Computed values

| Compound | Symmetry | Case | Method | Theoretical smallest valence-to-conduction band gap at the same k-point [eV] | Hole eff. mass (directional harmonic avg.) [m_e] |
|---|---|---|---|---|---|
| TiCl2 | R3m, rhombohedral | nanosheet, 4 monolayers | HSE06+D3(BJ) | 1.480 | 0.454 |